Q: What does TASK give for Cd₃SbBr₂Cl (space group Pm)?
A: The calculated Eg^dir is 1.825 eV.

Task: estimate the DFT-PBEsol result for AlB2-type HfB2 (space group P6/mmm).
Answer: 300 K lattice-scattering resistivity in the basal plane 4.431 micro-ohm cm, phonon-limited resistivity along the c axis at 300 K 5.505 micro-ohm cm, total EPC strength λ 0.122 and electronic mean free path ℓ at 300 K 48.56 nm
Experimentally, it has a resistivity of 8.8 μΩ cm (hexagonal, 298 K) and a resistivity of 10 μΩ cm.

Task: estimate the MACE-MPA-0 (machine-learned potential) result for BaScCu₂Si₂ (space group P3̄m1).
Answer: volume per atom 20.6 A^3/atom

Q: What does DFT-r2SCAN give for Ag₆TeS₆ (space group R3̄m)?
A: The average DOS within approximately ±0.4 eV of the Fermi level is 0.341 states/eV per atom.

Q: What does DFT-PBEsol give for In₄Ga₂P₃Sb₃ (space group Pmm2)?
A: The modulus of rigidity (Hill average) is 26.97 GPa, the VRH Young's modulus is 69.74 GPa, the VRH Poisson's ratio is 0.293, the hardness (Vickers, empirical estimate) is 4.073 GPa, the longitudinal acoustic velocity (polycrystalline average) is 4.180 km/s and the transverse elastic wave velocity in the polycrystal is 2.263 km/s.

Task: estimate the WC result for GeSSe (space group I2₁2₁2₁).
Answer: electron effective mass 0.64 m_e

Task: estimate the PET-OMat-S (machine-learned potential) result for CaTaIr₂Al (space group I4̄m2).
Answer: C44 37.51 GPa, VRH Poisson's ratio 0.362, longitudinal acoustic velocity (polycrystalline average) 4.209 km/s, transverse elastic wave velocity in the polycrystal 1.958 km/s and θD from elastic constants 243.8 K

Task: estimate the MACE-MPA-0 (machine-learned potential) result for Co₂AlSi (space group Fm3̄m).
Answer: incompressibility 233 GPa